Compound; Space group; Functional; Result
TiFeSe2F2; Pm; rev-vdW-DF2; heat of formation -1.55 eV atom⁻¹
Ti3RuPt2Si3; P3m1; DFT-LDA; calculated band gap 0.00 eV